Calculated properties

compound	space group	case	theory	result
Na2VO3 (sodium vanadium oxide)	C2/m	-	r²SCAN+rVV10	D_calc 3.80 g/cm³; formation energy with respect to competing phases 56 meV/atom; crystal binding energy relative to isolated atoms 4.96 eV atom⁻¹
Mg-Ta-W compound MgTa48W16	R3m	NSP calculation	DFT-r2SCAN	D_calc 17.02 g/cm³; crystal binding energy relative to isolated atoms 7.80 eV atom⁻¹; Fermi-level density of states 0.943 per eV per atom
Si2(CN2)N2	C2	NSP calculation	r²SCAN+rVV10	D_calc 2.32 g/cm³; crystal binding energy relative to isolated atoms 6.03 eV atom⁻¹
Zn2FeCr3O8 (zinc iron chromium oxide)	R-3m	-	DFT-r2SCAN	D_calc 5.39 g/cm³; formation energy with respect to competing phases 7 meV/atom; crystal binding energy relative to isolated atoms 5.03 eV atom⁻¹
Co-Ru-Al compound CoRuAl2	P4/mmm	-	DFT-r2SCAN	D_calc 7.16 g/cm³; formation energy with respect to competing phases 10 meV/atom; crystal binding energy relative to isolated atoms 5.18 eV atom⁻¹; Fermi-level density of states 0.37 per eV per atom
Ca3Hf2O7 (calcium hafnium oxide)	Ccce	-	DFT-r2SCAN	D_calc 6.06 g/cm³; formation energy with respect to competing phases 78 meV/atom; crystal binding energy relative to isolated atoms 6.74 eV atom⁻¹
Zr32N31 (zirconium nitride)	Pm-3m	NSP calculation	DFT-r2SCAN	D_calc 7.21 g/cm³; crystal binding energy relative to isolated atoms 7.16 eV atom⁻¹; Fermi-level density of states 0.325 per eV per atom
Ga2GeS4	C2/m	-	DFT-r2SCAN	D_calc 4.06 g/cm³; formation energy with respect to competing phases 182 meV/atom; crystal binding energy relative to isolated atoms 3.54 eV atom⁻¹
Cu30Si2H	P4/mmm	NSP calculation	DFT-r2SCAN	D_calc 8.79 g/cm³; crystal binding energy relative to isolated atoms 3.87 eV atom⁻¹; Fermi-level density of states 0.281 per eV per atom
Gd-Rh-Pb compound Gd2Rh2Pb	Cmmm	-	r²SCAN+rVV10	D_calc 10.80 g/cm³; formation energy with respect to competing phases 19 meV/atom; crystal binding energy relative to isolated atoms 5.39 eV atom⁻¹; Fermi-level density of states 0.61 per eV per atom
Sr-Zn-Ga compound Sr4Zn3Ga	Pmm2	-	DFT-r2SCAN	D_calc 4.10 g/cm³; formation energy with respect to competing phases 14 meV/atom; crystal binding energy relative to isolated atoms 2.07 eV atom⁻¹; Fermi-level density of states 0.70 per eV per atom
Sc3AlO6 (scandium aluminum oxide)	R-3	-	DFT-r2SCAN	D_calc 3.90 g/cm³; formation energy with respect to competing phases -1 meV/atom; crystal binding energy relative to isolated atoms 6.99 eV atom⁻¹
MgZnS2 (magnesium zinc sulfide)	P-4m2	-	DFT-r2SCAN	D_calc 3.03 g/cm³; formation energy with respect to competing phases 31 meV/atom; crystal binding energy relative to isolated atoms 3.57 eV atom⁻¹
K2CdSnTe4 (potassium cadmium tin telluride)	I-42m	-	DFT-r2SCAN	D_calc 4.84 g/cm³; formation energy with respect to competing phases -20 meV/atom; crystal binding energy relative to isolated atoms 2.68 eV atom⁻¹
barium calcium niobate	P-3m1	-	DFT-r2SCAN	D_calc 5.87 g/cm³; formation energy with respect to competing phases -57 meV/atom; crystal binding energy relative to isolated atoms 6.36 eV atom⁻¹
Mg2Te3O8	C2/c	-	DFT-r2SCAN	D_calc 4.92 g/cm³; formation energy with respect to competing phases -28 meV/atom; crystal binding energy relative to isolated atoms 4.28 eV atom⁻¹
FeGa8Si7O28	P1	-	PBE0	D_calc 4.24 g/cm³; formation energy with respect to competing phases 77 meV/atom
Hf5CuSb3 (hafnium copper antimonide)	P63/mcm	-	DFT-r2SCAN	D_calc 12.16 g/cm³; formation energy with respect to competing phases -22 meV/atom; crystal binding energy relative to isolated atoms 5.36 eV atom⁻¹; Fermi-level density of states 0.42 per eV per atom
La4Ti3O12 (lanthanum titanium oxide)	R-3	-	DFT-r2SCAN	D_calc 6.32 g/cm³; formation energy with respect to competing phases 9 meV/atom; crystal binding energy relative to isolated atoms 7.01 eV atom⁻¹
lanthanum monobismuthide	Fm-3m	-	r²SCAN+rVV10	D_calc 7.94 g/cm³; formation energy with respect to competing phases -249 meV/atom; crystal binding energy relative to isolated atoms 4.69 eV atom⁻¹; Fermi-level density of states 0.08 per eV per atom
LaYO2(O2)	C2/m	-	DFT-r2SCAN	D_calc 5.43 g/cm³; crystal binding energy relative to isolated atoms 6.34 eV atom⁻¹
ScZrN2 (scandium zirconium nitride)	R-3m	-	DFT-r2SCAN	D_calc 5.82 g/cm³; formation energy with respect to competing phases 11 meV/atom; crystal binding energy relative to isolated atoms 6.91 eV atom⁻¹; Fermi-level density of states 0.24 per eV per atom
Ta6O (tantalum oxide)	C2/m	-	DFT-r2SCAN	D_calc 16.06 g/cm³; formation energy with respect to competing phases 9 meV/atom; crystal binding energy relative to isolated atoms 7.85 eV atom⁻¹; Fermi-level density of states 0.52 per eV per atom
SrSc4Si5O17	P21/m	-	DFT-r2SCAN	D_calc 3.53 g/cm³; formation energy with respect to competing phases 0 meV/atom; crystal binding energy relative to isolated atoms 6.73 eV atom⁻¹